crystal	symmetry	case	theory	remark	result
single Ru adatom on one layer of pseudomorphic Pt on Ir(111)	-	-	GGA-PBEsol	not checked against measurements; the added element's arrangement is assumed	lowest hopping diffusion barrier 0.169 eV
As2Se3	C2/m	Ge_As center, Wyckoff letter i, multiplicity 4, bonded to 6 Se, mean bond length 2.68 Å	DD-RSH-CAM	-	nearest-neighbour distance d_NN of Ge (neighbour: Se), charge +1 2.37 Å; off-centre displacement of the Ge atom at charge +1 0.85 Å; nearest-neighbour distance d_NN of Ge (neighbour: Se), charge -1 2.65 Å; off-centre displacement of the Ge atom at charge -1 0.08 Å
the aqueous cleavage of the Si-N bond of Si(OH)3-NH2 (a cluster model of silicon nitride) by OH⁻	-	no further explicit waters, etchant at 1 mol/L, associative path	PBE0-D3(BJ)/SMD//B3LYP-D4	this method missed its lab check; with so few waters the separated reactants lie too high, so the etchant seems too reactive; ωB97M-V's Si-N barriers are far below those from measured etch rates	free energy of activation ΔG_act (25 °C, max. rise from reactants or any prior minimum) 88.7 kJ/mol; log10 k (Eyring, per bond, k in s⁻¹, 25 °C, 1 M etchant) -2.7
the aqueous equilibrium [In(H2O)6]³⁺ + C4H4O6²⁻ ⇌ [In(C4H4O6)(H2O)4]⁺ + 2 H2O	-	ligand, in any protonation state: L-tartrate	PBE0-D3(BJ)/SMD//B3LYP-D4 with no outer waters	the same calculation in ωB97M-V/SMD missed its lab check; the method's mean absolute error on like measurements is 8.8 log units	log₁₀ K_bind (25 °C) 15.6
Y/W co-doped tetragonal Hf0.5Zr0.5O2 (P42/nmc) with 12.5% Y and 6.25% W on the cation sites	-	σ = 0, single SQS configuration, Hf13Zr13Y4W2O64	r²SCAN	not checked against measurements; the tetragonal cell is distorted, and is tetragonal only on average	smallest of the three pseudocubic lattice parameters 5.084 Å; intermediate pseudocubic lattice parameter 5.148 Å; longest pseudocubic axis 5.307 Å
cubic BN	-	Ta_B center	DD-RSH-CAM	-	FWHM at room temperature of the luminescence from electron capture by a centre of charge +2 0.61 eV
cubic diamond (C)	-	Au_C center, defect charge -1, spin magnetic moment 2 μ_B	GGA-PBEsol	rough, as its spin state depends on the k-points	shortest Au–C interatomic distance 1.88 Å; bond-stretching force constant k between Au and its nearest C neighbor 28.4 eV/Å²; d(Au–C) for the 2nd–4th nearest C atoms 1.90 Å; Au–C stretching force constant for the 2nd to 4th nearest C atoms 24.4 eV/Å²
amorphous In-Ga-Zn-O (In:Ga:Zn = 1:3:2)	-	O atom (neighbours Zn at 1.99 Å (which has 4 O), Ga at 2.06 Å (5 O), In at 2.22 Å (5 O), In at 2.39 Å (4 O); 3.49 Å from the defect) at an O vacancy holding one H (charge 0; as H on metal; the missing O was bonded to 1 In, 1 Ga and 1 Zn; nearest metals Zn at 1.9 Å, In at 2.2 Å, Ga at 2.9 Å, Zn at 3.3 Å and Zn at 3.7 Å)	r²SCAN	a learned potential made the glass; this form is never the stable one in HSE06	integrated s spin density within the atom's PAW sphere 0.005 electrons; p spin population ρ_p inside the atom's PAW sphere 0.056 electrons
CH3OH* → CH2OH* + H* on Co(0001)	-	-	rev-vdW-DF2	not checked against measurements	Δ_rE for separately adsorbed species 0.03 eV
ZrHfO4	P-1	Ga_Hf center, atomically ordered alloy	r²SCAN	this charge state isn't settled	Bader charge of the Ga atom in charge state +1 2.00 e; Bader charge of the Ga atom in charge state -3 0.99 e
Cl substituting for one Ni atom 2.0 Å beneath the (111) surface of ferromagnetic Ni	-	-	BEEF-vdW on rescaled rev-vdW-DF2 geometries	the same calculation in rev-vdW-DF2 missed its lab check on pure metals	energy to replace nickel with chlorine, using ferromagnetic solid nickel and gas-phase HCl minus ½ H2 as reservoirs 3.12 eV; segregation energy relative to the equivalent site 4.0 Å below the surface (negative if this site is favored) -0.02 eV
low-density amorphous InGaZnO4 (4.75 g/cm³)	-	O atom (neighbours Zn at 1.90 Å (which has 3 O), Zn at 1.96 Å (4 O), In at 2.06 Å (3 O); 4.19 Å from the defect) at an O vacancy holding one H (charge 0; as H on metal; the missing O was bonded to 2 In and 1 Zn; nearest metals Zn at 1.7 Å, In at 2.3 Å, In at 2.4 Å, Ga at 3.2 Å and Ga at 3.7 Å)	r²SCAN	a learned potential made the glass; this form is never the stable one in HSE06	integrated s spin density within the atom's PAW sphere 0.009 electrons; p spin population ρ_p inside the atom's PAW sphere 0.089 electrons
atomic O adsorbed on α-quartz SiO2(10-10) with 7.6 vicinal silanols per nm²	-	0.76/nm² coverage	r²SCAN+rVV10	at best metastable, as a reacted form is lower in r2SCAN+rVV10; a bond of the surface opens	shortest O_ads–Si_surf bond distance 1.66 Å; shortest adsorbate O–surface O bond length 1.49 Å
gas-phase dissociative electron attachment e⁻ + Ti(NEtMe) → Ti + NEtMe⁻	-	-	ωB97M-V//ωB97X-D3(BJ)	not checked against measurements; a ground state's spin is unsure	thermodynamic energy threshold E_thr at 0 K 2.09 eV
the gas-phase dissociative ionization e⁻ + AlBr3(OMe2) → AlBr2(OMe2)⁺ + Br + 2 e⁻	-	-	B2GP-PLYP-D3(BJ)//ωB97X-D3(BJ)	not checked against measurements	thermodynamic energy threshold E_thr at 0 K 10.30 eV
Si substituting for Ni at the Σ3 (111)[1-10] symmetric tilt grain boundary in fluorite NiSi2	-	one antisite atom per 0.88 nm²	RPBE	not checked against measurements	energy change on moving the solute from a substitutional site in bulk NiSi2 to the most stable segregation site -0.84 eV